Simulation summary

## amorphous SiO2 with 4.1 OH per 100 Å² of surface, reaction O-H* + HfCp2Cl2 → O-Hf(C5H5)Cl2* + CpH (HfCp2Cl2 = dichlorobis(cyclopentadienyl)hafnium) at a full inhibitor layer of (dimethylamino)trimethylsilane (bound by SiMe3(NMe2) + H* → SiC3H9* + C2H7N; 2.8 per nm²), less one molecule per cell,, 1.45 nm² cell
ωB97M-V//r²SCAN+rVV10 results
remark: not checked against measurements; one patch of a glass that a learned potential made; the slab has a lower form
transition-state level, with the zero of energy at the separated reactants: 1.22 eV
surface reaction barrier starting from the adsorbed state: 2.21 eV
ΔE‡ shift of the TS level by the inhibitor (inhibited − uninhibited, best site on each): 1.03 eV
E(adsorbed products) − E(separated reactants): -0.02 eV
overall reaction energy, separated reactants to separated products: 0.03 eV